layered hexagonal (held flat) Zn0.67Mg0.33O with Si on 2.08% of the cation sites and compensating vacancies on 2.08% of the cation sites, stress-free, one quasi-random Zn30Mg16SiO48 cell by DFT-PBEsol (remark: not checked against measurements) → lattice constant a 3.448 Å, lattice constant c 4.339 Å
clean (001) face of HfO2 in the monoclinic phase, surface Hf atom (bonded to 4 O, and to 2 Cl of the adsorbate; 0.8 Å below the adsorbate-free surface's top heavy atom) beside intact adsorbed ZrCl4, coverage 0.95 per nm² by HSE06 ΔSCF on r²SCAN+rVV10 geometries (remark: its lab check passed, but had no case like this; the surface is metastable, as it has a lower form; partly dissociated, with a bond stretched by over 18%; a bond of the surface opens; less sure for a transition metal in a compound) → Hf 4f7/2 chemical shift referenced to the substrate's own Hf 4f7/2 line 0.31 eV
a-In–Ga–Zn–O with cation ratio In:Ga:Zn = 1:4:1, O atom (bonded to 1 In and 2 Ga; 2.70 Å from the defect) at an O vacancy (charge 0; the missing O was bonded to 1 In, 1 Ga and 1 Zn; nearest metals In at 2.3 Å, Zn at 2.3 Å, Ga at 2.6 Å, Ga at 2.6 Å and Zn at 3.2 Å) by LAK on r²SCAN geometries (remark: such values missed their lab check; a learned potential made the glass; it may ionize in a larger cell; includes a lasting rearrangement of the glass) → ¹⁷O quadrupole coupling C_Q (eQV_zz/h) 4.46 MHz
bare GaN(10-10), surface Ga atom (bonded to 3 N, and to Co of the adsorbate; 0.1 Å above the adsorbate-free surface's top heavy atom) beside intact adsorbed CoCp(CO)2, coverage 1.01 per nm² by HSE06 ΔSCF on r²SCAN+rVV10 geometries (remark: its lab check passed, but had no case like this) → Ga 2p3/2 chemical shift referenced to the substrate's own Ga 2p3/2 line 0.54 eV
H* on Al-terminated Al3Ti(110) with C preadsorbed at a coverage of 11.4 nm⁻², 1.4 nm² cell by r²SCAN+rVV10//rev-vdW-DF2 (remark: the same calculation in rev-vdW-DF2 missed its lab check on clean surfaces; the surface itself rearranges; may include a further rebuilding of the surface) → E_f [reference species: H2(g)] -0.80 eV, change in E_ads with respect to the pristine surface (positive = less strongly bound) -0.61 eV
an O vacancy with added S near the interface of amorphous HfO2 on amorphous In2O3, 6.5 Å into the amorphous In2O3 from interface 1 by hybrid DFT (HSE06) (remark: one site in one model; a lower structure may be missing; not checked against measurements) → reaction energy of passivation against elemental orthorhombic S8 (negative if exothermic), E_F at gap center of a-In2O3 0.20 eV, energy of the passivation reaction with H2S that releases H2 (negative = exothermic), E_F at midgap of amorphous In2O3 0.63 eV
reaction CH3OH* → CH3* + OH* on Ru(0001) precovered with 3.1 Me-amd per nm², 1.59 nm² cell, Me-amd: N,N'-dimethylacetamidinate by harmonic transition-state theory on rev-vdW-DF2 (remark: this method missed its lab check on clean surfaces' barriers; the barrier may be too low, as DFT didn't follow the whole path) → log10 k_fwd (s⁻¹) at 200 °C -3.2, log10 k_fwd (s⁻¹) at 300 °C -0.6, log10 k_fwd (s⁻¹) at 400 °C 1.3, base-10 logarithm of the per-site reverse rate constant in s⁻¹ at 300 °C and unit coverages -6.1, log10 of the reactive sticking probability at 300 °C, assuming no blocking by the layer -13.6
amorphous In-Zn mixed oxide with a molar In-to-Zn ratio of 1:1, O atom (bonded to 2 In and 2 Zn; 2.74 Å from the defect) at an O vacancy holding one H (charge +1; as H on metal; the missing O was bonded to 1 In and 3 Zn; nearest metals In at 1.8 Å, Zn at 2.1 Å, Zn at 2.3 Å, Zn at 3.1 Å and Zn at 3.3 Å) by DFT (r2SCAN) (remark: not checked against measurements; a learned potential made the glass; includes a lasting rearrangement of the glass; without the cell's charged background, about 0.2 eV higher per unit of positive charge; with the core hole its sign may differ) → O 1s binding energy shift in the initial-state approximation, relative to the O mean in the pristine film -0.08 eV, defect-induced initial-state shift in the O 1s binding energy of the same atom 0.18 eV
pristine Ag(111), C atom (in C2H5; bonded to 3 H and C) of the adsorbed product of the step ZnEt2 → ZnEt* + Et*, coverage 0.87 per nm² by r²SCAN+rVV10 (remark: the product may have lower forms) → minimum C–H bond length 1.09 Å, max. C-H bond distance 1.10 Å, internuclear distance of the carbon-carbon bond 1.52 Å, height z (z = 0 at the top heavy atom of the adsorbate-free surface) 3.0 Å
gaseous SbClBr, name: bromochloroantimony by binary-encounter-Bethe (BEB) theory on G0W0 levels//ωB97X-D3(BJ) (remark: not checked against measurements) → peak position of the electron-impact ionization cross section 58 eV
transition state of the gas-phase protolysis NbH3Cp2 + HCOOH → NbH2(HCOO)Cp2 + H2, singlet path by ωB97X-D3(BJ) → breaking Nb–H bond length 2.46 Å, MBO of the breaking Nb–H bond 0.19, breaking H–O bond length 1.91 Å, MBO of the breaking H–O bond 0.00, Nb-O distance (forming bond) 2.70 Å, Mayer bond order (MBO) of the Nb–O bond being formed 0.26
low quartz (silica), C_Si-Li_i complex, charge 0, spin 1/2, about C1 symmetry, nucleus: C with 3 O at 1.32 to 1.40 Å, part of the defect and with the most spin by DD-PBE0 on HSE06 geometries → ¹³C isotropic hyperfine parameter a_iso 493 MHz, ¹³C anisotropic hyperfine parameter b (A∥ = a + 2b) 74.5 MHz, integrated spin magnetization in the atom's Voronoi volume 0.692 electrons
gaseous Mg(EtCp)(OH), name: (ethylcyclopentadienyl)(hydroxo)magnesium by ωB97X-D3(BJ) → E_ZPE 4.174 eV
gas-phase dissociation MoO2Cl2(thf)⁺ (in loosely held pieces) → MoO2Cl(thf)⁺ + Cl, thf: tetrahydrofuran by ωB97M-V//ωB97X-D3(BJ) (remark: not checked against measurements) → dissociation energy at 0 K 0.98 eV
first-order saddle point for formation of Ga(C2H4)(C2H5)2 and HBr from Ga(C2H5)3 and atomic Br via gas-phase abstraction, doublet path by ωB97X-D3(BJ) → absolute value of the imaginary frequency 95 1/cm, Hirshfeld partial charge summed over the first reactant's atoms 0.10 e, sum of atomic spin populations over the first reactant 0.90
initially bare a-InGaZnO4 with 12.0 HBr adsorbed per nm², 1.16 nm² cell by r²SCAN+rVV10 (remark: a rebuilt layer, which a real surface needn't reach; one patch of a glass that a learned potential made) → mean net atomic charge (Bader) before modification, surface In that gains 1 added Br neighbors 1.92 e, q_In from Bader analysis, averaged over surface In with 1 bonded added Br, after modification 1.80 e, average initial length of the In–O back bonds left unbroken by the modification, for surface In atoms that bond to 1 added Br 2.097 Å, mean interatomic distance along intact In–O back bonds in the modified surface, for surface In binding 1 added Br 2.083 Å
cubic scandium oxide, Pb_Sc defect, on the 8a site with 6 O neighbours at a mean 2.12 Å by DFT (r2SCAN) → Bader charge of the Pb atom in charge state +1 2.18 e, Bader charge of the Pb atom in charge state -1 1.33 e
a-In–Ga–Zn–O with cation ratio In:Ga:Zn = 3:1:2, O atom (neighbours Ga at 1.87 Å (which has 4 O), Zn at 1.97 Å (4 O), In at 2.13 Å (5 O)), defect-free, quenched sample 5, 1 eV broadening, energy scale calibrated to ZnO's measured peak by r²SCAN with half a core hole (remark: not checked against measurements; a learned potential made the glass) → O K-edge absorption cross section at the 1st of 3 peaks 1.03 Mb, O K-edge XAS intensity at the top of peak 2 of 3 (as a cross section) 1.05 Mb, O K-edge NEXAFS cross section at the 3rd of 3 maxima 0.49 Mb
the reaction cyclo[C(CH2CH3)(SiCl2)CHCHCHCH]* → cyclo[C(CH2CH3)(SiCl)CHCHCHCH]* + Cl* on Co/Si-terminated CoSi2(110) by harmonic transition-state theory on RPBE//rev-vdW-DF2 → log10 k_fwd (s⁻¹) at 200 °C 10.9, log10 k_fwd (s⁻¹) at 300 °C 11.3, log10 k_fwd (s⁻¹) at 400 °C 11.6, base-10 logarithm of the per-site reverse rate constant in s⁻¹ at 300 °C and unit coverages 9.3
rhenium (P63/mmc), F–vacancy complex by PBEsol on rescaled r²SCAN geometries (remark: not checked against measurements) → log₁₀ c_v for 50% F trapping at 100 °C (c_v in vacancies per host atom) -51.5, log₁₀ c_v for 50% F trapping at 400 °C (c_v in vacancies per host atom) -28.8, log₁₀ c_v for 50% F trapping at 800 °C (c_v in vacancies per host atom) -18.3
Al0.25Ga0.75N/Si3N4 heterostructure formed on the polar surfaces of Al0.25Ga0.75N, Al atom (bonded to 1 H at 1.76 Å and 4 N at 1.94 to 1.99 Å; bonded to the added H; 4.0 Å into the Al0.25Ga0.75N from the interface at the N face (000-1) of Al0.25Ga0.75N) at interstitial H (charge -1; 4.6 Å into the Al0.25Ga0.75N from the interface at the N face (000-1) of Al0.25Ga0.75N) in a stack by HSE06 ΔSCF (remark: atoms' shifts narrowly missed their lab check; one small model of the interface; the frozen core made Al's shifts 12% off in test molecules) → XPS binding-energy shift of Al 2p from the same atom's defect-free value -0.66 eV
Re_2 on bare wz-ZnO(10-10), unreacted with the surface by HSE06+D3(BJ)//r²SCAN+rVV10 (remark: the same calculation in r2SCAN+rVV10 missed its lab check; rests on an intact structure that is metastable against reacting with the surface) → relative energy of the upright or heaped isomer with respect to the flat-lying isomer 1.05 eV
cubic yttrium oxide (Ia-3), Al_Y-Si_Y complex, charge 0, spin 1/2, on the Y site with 6 O at a mean 2.28 Å and the Y site with 6 O at a mean 2.28 Å, about C1 symmetry, nucleus: Al with 5 O at 1.84 to 2.08 Å, part of the defect, 5.55 Å from the atom with the most spin by r²SCAN on HSE06 geometries (remark: this charge is never the stable one) → integrated spin magnetization in the atom's Voronoi volume 0.001 electrons
ligand release Al(CH3CH(CH2)CH3)Cl2* → AlCl2* + CH3CH(CH2)CH3* on the Al-terminated D023 ZrAl3(110) slab by optB88-vdW//rev-vdW-DF2 (remark: this method puts whole depositions too far uphill) → reaction energy relative to isolated adsorbed species, without coadsorbate interactions 0.34 eV
corundum-type gallium oxide, Cl_O defect, charge +1, no free-carrier scattering, averaged over directions by HSE06 (partly with r²SCAN force constants) + T-matrix and Boltzmann transport (remark: the same calculation in r2SCAN missed its lab check on dopants that give free carriers; the defect's scattering is probably a little low) → defect concentration for a 10% reduction in lattice thermal conductivity at 300 K 1.1e+20 cm^-3
single Ni interstitial in a-C:H with 36% H content, charge +2, Fermi level at mid-gap, mean over cells' lowest sites by DD-PBE0 on r²SCAN geometries (remark: not checked against measurements; the glass is a bond-switching model; charge or spin leaves the guest in some cells; an electronic state is unsure) → E_sol (ref. free Ni atom) 1.48 eV
a free-standing (10-10) film of 6 cation layers cut from wurtzite (P63mc) AlN, 3×2 cell, bare, doped with 1 In for Al per 92 Å² cell, dopants in the middle layers by PBEsol on r²SCAN+rVV10 geometries (remark: not checked against measurements) → solution energy (taking up wurtzite InN and giving off wurtzite AlN) 0.588 eV per In, unsigned change in vacuum-level step relative to the undoped film 0.04 eV
gaseous ScCl2(NHtBu), name: (tert-butylamido)dichloroscandium by binary-encounter-Bethe (BEB) theory on Hartree-Fock orbitals with an ωB97M-V threshold (remark: not checked against measurements) → σ_max (total electron-impact ionization) 21.8 Å², peak position of the electron-impact ionization cross section 74 eV
CH3OH* dissociation into CH3* and OH* on Rh(211) with 2.8 preadsorbed CH2CHCH2 per nm², 1.07 nm² cell by rev-vdW-DF2 → d_TS(C-O), breaking bond 2.04 Å, imaginary frequency of the transition state (magnitude, rigid slab) 570 1/cm, q_ads(TS), net Bader charge -0.23 e, ZPE(TS) − ZPE(reactant state) -0.13 eV
In(OH)F(H2O)–OIn(OH)2(H2O) + H3O⁺(aq) (In–O acid hydrolysis, In2O3 cluster model), 3 further explicit waters, etchant at 1 mol/L, hydrolysis by ωB97M-V/SMD//B3LYP-D4 (remark: this method missed its lab check; includes the metal's uptake of water; the metal may hold too few waters; forms with a further bridge, which can be much lower, were left out) → TS electronic energy relative to free reactants (In-O bond breaking) -119.4 kJ mol⁻¹, electronic energy of the exit-channel complex relative to the separated-reactant asymptote -137.2 kJ mol⁻¹
α-AlF3(11-20) surface, ligand transfer F* + AlCl(CH3)2 → CH3* + AlFCl(CH3), which hands CH3 to a top Al atom (originally bonded to 5 F), 1.39 nm² cell by transition-state theory on ωB97M-V//r²SCAN+rVV10 (remark: r2SCAN+rVV10 missed its lab check on barriers; a higher saddle may lie on the way; a lower path may exist; the products lie above the transition state) → log10 of the first-order rate constant in s⁻¹ for reaction of the adsorbed reactant at 150 °C 8.5, log10 of the first-order rate constant in s⁻¹ for reaction of the adsorbed reactant at 250 °C 9.4, log10 of the first-order rate constant in s⁻¹ for reaction of the adsorbed reactant at 350 °C 10.0
a free-standing (101) film of 6 cation layers cut from tetragonal (P42/nmc) Hf0.5Zr0.5O2, indexed on a 3.6 × 3.6 × 5.2 Å cell, Hf and Zr in alternate planes, with 2 H2O taken up on each face, doped with 2 Gd for Hf and 1 O vacancy per 45 Å² cell, dopants in the middle layers by r²SCAN on r²SCAN+rVV10 geometries (remark: not checked against measurements; sensitive to the arrangement of H; its sign can depend on which middle layer the dopants took) → ΔE_vac(doped) − ΔE_vac(undoped), both taken as the originally higher-E_vac face minus the originally lower one 0.27 eV